- tetragonal Tl$_{5}$Mg$_{4}$Rb (P4/mmm): r2SCAN meta-GGA Tl 6s projected DOS at the Fermi level (states/eV per Tl atom) 0.069, Tl 6p projected DOS at the Fermi level (states/eV per Tl atom) 0.50
- Ba11Ir4O24 (I41/a): r2SCAN meta-GGA average volume per atom 16 Å³/atom
- La3Ni2 (C2/m): r2SCAN meta-GGA bulk modulus B 39.5 GPa
- CsTiP2O7 (P21/c): r2SCAN+U minimum P–O interatomic distance 1.51 angstrom, minimum Ti–O interatomic distance 1.98 angstrom, minimum Cs–O interatomic distance 3.01 angstrom
- trigonal GaMoVC (P$\bar{3}$m1): r2SCAN meta-GGA density of electronic states at ε$_{F}$ 0.42 per eV per atom
- trigonal Bi$_{4}$Mg$_{5}$Ba (P$\bar{3}$m1): r2SCAN+rVV10 avg. Bader vol. (Ba) 29.8 Å³, avg. Bader vol. (Mg) 8.4 Å³, avg. Bader vol. (Bi) 58.7 Å³
- tetragonal Pd$_{9}$Ta$_{2}$Te (P4/mmm): r2SCAN meta-GGA density of electronic states at ε$_{F}$ 0.20 per eV per atom
- orthorhombic Fe$_{2}$La$_{3}$Si$_{7}$ (Cmmm): r2SCAN meta-GGA magnetic moment 0.0 μB/atom